First-principles data

| Compound | System | Theory | Remark | Result |
|---|---|---|---|---|
| reaction Ru(C2H5)(Cp)* → Ru(C2H5)* + (Cp)* on Ru(10-11) | - | rev-vdW-DF2 | this method missed its lab check; an adsorbate's ring lies on the surface, and has nearly left its metal; the barrier may be too low, as DFT didn't follow the whole path | activation barrier from the adsorbed reactant 0.13 eV |
| Mo(OH)Cl4(ads) → MoCl4(ads) + OH(ads) on Mo/Si-terminated t-MoSi2(110) | - | RPBE//rev-vdW-DF2 | - | activation barrier from the adsorbed reactant 0.65 eV |
| cleavage of CH3NCHCCH2* into CH2CCHNCH2* and H* on the Al/Cu-terminated (101) surface of θ-phase CuAl2 | - | optB88-vdW//rev-vdW-DF2 | the same calculation in rev-vdW-DF2 missed its lab check | activation barrier from the adsorbed reactant 1.38 eV |
| reaction W(CH3)* → W* + CH3* on Si-terminated tetragonal WSi2(112) precovered with 14.5 Si per nm² | periodic surface cell of 1.24 square nanometres | optB88-vdW//rev-vdW-DF2 | the same calculation in rev-vdW-DF2 missed its lab check on clean surfaces' barriers; the surface itself rearranges; the search may have missed a lower arrangement of the layer | activation barrier from the adsorbed reactant 0.82 eV |
| the reaction Ru(C6H6)(chd)* → Ru(chd)* + C6H6* on Al-terminated RuAl(100) precovered with 1.9 CH3CH(CH2)CH3 per nm² | 1.61 nm² cell, chd: 1,3-cyclohexadiene | optB88-vdW//rev-vdW-DF2 | the same calculation in rev-vdW-DF2 missed its lab check on clean surfaces' barriers; only an estimate, as no saddle converged | activation barrier from the adsorbed reactant 1.27 eV; energy of the transition state relative to the gas-phase reactant 0.29 eV |
| reaction SiH3N(CH3)2* → N(CH3)2* + SiH3* on Si-terminated CoSi2(111) precovered with 2.7 Me-amd per nm² | 1.49 nm² cell, Me-amd: N,N'-dimethylacetamidinate | r2SCAN+rVV10//rev-vdW-DF2 | the same calculation in rev-vdW-DF2 missed its lab check on clean surfaces' barriers; an adsorbed state may be short-lived; the layer has a lower arrangement that the search missed; the layer rearranges into a higher form than its reference, and a lower one may exist; only an estimate, as no saddle converged | activation barrier from the adsorbed reactant 1.09 eV |
| the reaction AlH2(acac)* → AlH2* + acac* on Co(0001) | acac: acetylacetonate | r2SCAN+rVV10//rev-vdW-DF2 | the same calculation in rev-vdW-DF2 missed its lab check; the path may rise further; only an estimate, as no saddle converged; a reactant or product has no intact minimum | activation barrier from the adsorbed reactant 0.75 eV; energy of the transition state relative to the gas-phase reactant -1.27 eV |
| the reaction CH3OH* → CH3* + OH* on Si/Ti-terminated C54-TiSi2(131) (axes a < b < c) | - | optB88-vdW//rev-vdW-DF2 | the same calculation in rev-vdW-DF2 missed its lab check | activation barrier from the adsorbed reactant 1.20 eV; energy of the transition state relative to the gas-phase reactant -0.16 eV |
| the reaction N2* → 2 N* on Si/Ti-terminated Ti5Si3(0001) | - | RPBE//rev-vdW-DF2 | the program warned about an electronic state | activation barrier from the adsorbed reactant 0.73 eV; energy of the transition state relative to the gas-phase reactant -0.76 eV |
| reaction Ni(CH2CHCH2)(Cp)* → Ni(CH2CHCH2)* + (Cp)* on Al-terminated NiAl(100) | - | r2SCAN+rVV10//rev-vdW-DF2 | the same calculation in rev-vdW-DF2 missed its lab check | activation barrier from the adsorbed reactant 0.18 eV; energy of the transition state relative to the gas-phase reactant -3.70 eV |
| Hf(NH3)Br2(a) → HfBr2(a) + NH3(a), HfN(100), Hf/N termination | - | RPBE//rev-vdW-DF2 | - | activation barrier from the adsorbed reactant 0.80 eV |
| dissociation of adsorbed cyclo[CH(O)CHCHCHCHCH] into cyclo[CCHCHCH(O)CHCH]* and H* on Ir(100) | - | rev-vdW-DF2 | this method missed its lab check | activation barrier from the adsorbed reactant 0.60 eV |
| splitting of surface-bound AlCl3 into adsorbed AlCl2 and one chlorine adatom on the aluminum-terminated (110) face of Al3Ti precovered with 17.9 titanium atoms per square nanometer | periodic surface cell of 1.4 square nanometres | rev-vdW-DF2 | this method missed its lab check on clean surfaces' barriers; the surface itself rearranges; the program warned about an electronic state; an adsorbed state may be short-lived; it may split as it lands | activation barrier from the adsorbed reactant 0.08 eV |
| the reaction CHCHCHCHCHCCHCH* → CHCHCCHCH* + CHCHCH* on Al/Cu-terminated η2-CuAl(001) (axes b < c < a) | - | rev-vdW-DF2 | this method missed its lab check; the surface itself rearranges | activation barrier from the adsorbed reactant 1.09 eV |
| Me-amd elimination, SiCl3N(C(CH3)(NCH3))(CH3)* → Me-amd* + SiCl3*, on Ni/Si-terminated NiSi(010) (b < a < c axis convention) | Me-amd: N,N'-dimethylacetamidinate | rev-vdW-DF2 | this method missed its lab check; a lower, chelated state may have been missed; the saddle is mainly another motion than the bond's breaking | activation barrier from the adsorbed reactant 1.09 eV |
| surface decomposition of CH2CHCCH* to CH2CHCC* + H* on the Al termination of Ni2Al3(10-11) | - | optB88-vdW//rev-vdW-DF2 | the same calculation in rev-vdW-DF2 missed its lab check | activation barrier from the adsorbed reactant 1.58 eV; energy of the transition state relative to the gas-phase reactant -2.07 eV |